| compound | case | functional | mean length of the Sn atom's bonds to the host (in the top atomic layer) [Å] | mean length of the Sn atom's bonds to the host (in the second atomic layer) [Å] | mean length of the Sn atom's bonds to the host (in the third atomic layer) [Å] | mean length of the Sn atom's bonds to the host (in the fourth atomic layer) [Å] | mean length of the Sn atom's bonds to the host (in the sixth atomic layer) [Å] |
|---|---|---|---|---|---|---|---|
| clean (110) face of AlSb | neutral Sn atom on Al's site, surface cell area 1.61 nm² | r2SCAN+rVV10 | 2.84 | 2.83 | 2.82 | 2.81 | 2.85 |